First-principles data

Zn on Al's site near the interface of amorphous Al2O3 on amorphous In3GaZn2O8, 1.3 Å into the amorphous Al2O3 from interface 1, at a site bonded to 4 O by TASK (remark: one site in one model; shallow levels aren't counted) => thermodynamically stable charge state with E_F at the valence band maximum of amorphous In3GaZn2O8 0.00 e, thermodynamically stable charge state for E_F at the a-In3GaZn2O8 CBM -1 e
chlorine interstitial near the heterointerface of an amorphous HfO2 film on amorphous In3GaZn2O8, 0.3 Å into amorphous In3GaZn2O8 from interface 2, bonded to 1 O + 1 Zn at charge +1 and to 2 Hf + 1 Zn at charge -1 by HISS (remark: one site in one model; shallow levels aren't counted; includes a wider rearrangement of the stack; the defect moves or rebonds away from this site) => thermodynamically stable charge state with E_F at the valence band maximum of amorphous In3GaZn2O8 1 e, thermodynamically stable charge state for E_F at the a-In3GaZn2O8 CBM -1 e